Calculated properties

| formula | system | functional | remark | thermochemical threshold at 0 K [eV] |
|---|---|---|---|---|
| the gas-phase ion-pair formation e⁻ + InMe2(nBu) → InMe(nBu)⁺ + CH3⁻ + e⁻ | - | r2SCAN-D4//ωB97X-D3(BJ) | not checked against measurements | 8.12 |
| the gas-phase dissociative ionization e⁻ + Ni(EtCp)H → NiH⁺ + EtCp + 2 e⁻ | - | r2SCAN-D4//ωB97X-D3(BJ) | not checked against measurements | 11.58 |
| the gas-phase ion-pair formation e⁻ + As(vinyl) → As⁻ + C2H3⁺ + e⁻ | - | B2GP-PLYP-D3(BJ)//ωB97X-D3(BJ) | not checked against measurements | 10.69 |
| gas-phase dissociative ionization e⁻ + Zn(Me-amd)2 → Zn(Me-amd)⁺ + Me-amd + 2 e⁻ | Me-amd: N,N'-dimethylacetamidinato | ωB97M-V//ωB97X-D3(BJ) | not checked against measurements | 10.24 |
| gas-phase DEA channel CF3CH2OCF2CHF2 + e⁻ → CHF2CF2OCH2 + CF3⁻ | parent molecule: 1,1,2,2-tetrafluoroethyl 2,2,2-trifluoroethyl ether | B2GP-PLYP-D3(BJ)//ωB97X-D3(BJ) | not checked against measurements | 2.32 |
| gas-phase negative ion formation via e⁻ + TiF4(OH2) → TiF3(OH2) + F⁻ | - | r2SCAN-D4//ωB97X-D3(BJ) | not checked against measurements | 2.61 |
| gas-phase dissociative ionization e⁻ + RhCp(CO)(PH3) → RhCp(CO)⁺ + PH3 + 2 e⁻ | - | r2SCAN-D4//ωB97X-D3(BJ) | not checked against measurements | 8.95 |
| dipolar dissociation (DD) channel e⁻ + SnH2(CF3) → H⁻ + [SnH(CF3)]⁺ + e⁻ (gas phase) | - | PBE0-D3(BJ)//ωB97X-D3(BJ) | not checked against measurements | 10.14 |
| the gas-phase dissociative ionization e⁻ + 1,3-C4H6 → CH2CHCCH2⁺ + H + 2 e⁻ | parent molecule: 1,3-butadiene | PBE0-D3(BJ)//ωB97X-D3(BJ) | - | 11.62 |
| gas-phase negative ion formation via e⁻ + ZrCl3(OSiH3) → ZrCl2(OSiH3) + Cl⁻ | - | ωB97M-V//ωB97X-D3(BJ) | not checked against measurements | 1.38 |
| gas-phase dissociative electron attachment e⁻ + GaMe2(iBu) → GaMe(iBu)⁻ + CH3 | - | PBE0-D3(BJ)//ωB97X-D3(BJ) | not checked against measurements | 2.14 |
| gas-phase dissociative ionization e⁻ + BMe(NH3) → B(NH3)⁺ + CH3 + 2 e⁻ | - | PBE0-D3(BJ)//ωB97X-D3(BJ) | not checked against measurements | 9.76 |